Computed values

cubic O₃SrTi in Pm3̄m by PBE → lattice parameter along the a axis 3.932 Å, crystallographic density Dx 5.011 g cm⁻³, average nearest-neighbor distance 2.129 Å, shortest center-to-vertex distance in the O coordination polyhedron 1.966 Å, largest O–ligand distance in the first coordination shell 1.966 Å; vs observed: a = 3.9 Å (single crystal, blue crystal, Ti3+ rich), density = 5.13 g/cm³ (specific gravity)
AlP₂Sc in P3m1, at p = 4 GPa by PBE → lattice parameter along the a axis 3.957 Å, c 6.579 Å, crystallographic density Dx 2.493 g cm⁻³, average nearest-neighbor distance 2.390 Å, shortest center-to-vertex distance in the Sc coordination polyhedron 2.475 Å, largest Sc–ligand distance in the first coordination shell 2.567 Å
NbS₈W₃ in P6̄m2, (0001) biaxial strain, ε = -1% by PBE+D3(BJ) → lattice parameter along the a axis 3.156 Å, c 24.15 Å, crystallographic density Dx 7.181 g cm⁻³, average nearest-neighbor distance 2.414 Å, shortest center-to-vertex distance in the Nb coordination polyhedron 2.436 Å, largest Nb–ligand distance in the first coordination shell 2.436 Å
CHf₃N₃Ti in P4mm, (110) biaxial strain, ε = +1% by r2SCAN → lattice parameter along the a axis 3.189 Å, c 9.055 Å, crystallographic density Dx 11.50 g cm⁻³, average nearest-neighbor distance 2.189 Å, shortest center-to-vertex distance in the C coordination polyhedron 2.172 Å, largest C–ligand distance in the first coordination shell 2.272 Å
Bi₂Ni₂SrTi in R3m, (0001) biaxial strain, ε = -0.8% by PBEsol → lattice parameter along the a axis 4.336 Å, c 24.13 Å, crystallographic density Dx 8.504 g cm⁻³, average nearest-neighbor distance 2.575 Å, shortest center-to-vertex distance in the Ti coordination polyhedron 2.304 Å, largest Ti–ligand distance in the first coordination shell 2.304 Å
CuZr₃ in Pm3̄m by r2SCAN → lattice parameter along the a axis 4.302 Å, crystallographic density Dx 7.033 g cm⁻³, average nearest-neighbor distance 3.042 Å, shortest center-to-vertex distance in the Cu coordination polyhedron 3.042 Å, largest Cu–ligand distance in the first coordination shell 3.042 Å
SnGe5C2 in P3m1 by rev-vdW-DF2 → lattice parameter along the a axis 3.286 Å, c 15.04 Å, crystallographic density Dx 5.972 g cm⁻³, average nearest-neighbor distance 2.239 Å
GeNi₂Pt₂Si₃ in Pm, (100) biaxial strain, ε = -2% by PBE → lattice parameter along the a axis 5.567 Å, unit-cell parameter b 3.432 Å, c 5.824 Å, crystallographic density Dx 9.917 g cm⁻³, average nearest-neighbor distance 2.333 Å, shortest center-to-vertex distance in the Pt coordination polyhedron 2.384 Å
ScV in R3̄m by PBEsol (remark: doubtful) → lattice parameter along the a axis 2.904 Å, c 14.18 Å, crystallographic density Dx 4.614 g cm⁻³, average nearest-neighbor distance 2.897 Å
SrAl2ZrO6 in R32 by PBEsol → lattice parameter along the a axis 5.251 Å, c 12.72 Å, crystallographic density Dx 5.393 g cm⁻³, average nearest-neighbor distance 1.952 Å, shortest center-to-vertex distance in the O coordination polyhedron 1.850 Å, largest O–ligand distance in the first coordination shell 2.063 Å
Ga₄InP₄Sb in R3m by PBEsol → lattice parameter along the a axis 4.002 Å, c 49.18 Å, crystallographic density Dx 4.669 g cm⁻³, average nearest-neighbor distance 2.398 Å, shortest center-to-vertex distance in the In coordination polyhedron 2.496 Å, largest In–ligand distance in the first coordination shell 2.541 Å
rock-salt SnTe by PBE → lattice parameter along the a axis 6.391 Å, crystallographic density Dx 6.267 g cm⁻³, average nearest-neighbor distance 3.196 Å; vs observed: a = 6.298 Å (cubic), density = 6.45 g/cm³ (298 K)